Computed values

inverse spinel MgGa₂O₄ (Imma, No. 74) was studied in DFT (r2SCAN), where its shortest Ga–O bond length equals 1.86 angstrom and its shortest Mg–O bond length equals 2.04 angstrom.

Within DFT (r2SCAN), MnP-type MoAs (Pnma, No. 62) is found to have a shortest Mo–As bond length of 2.54 angstrom.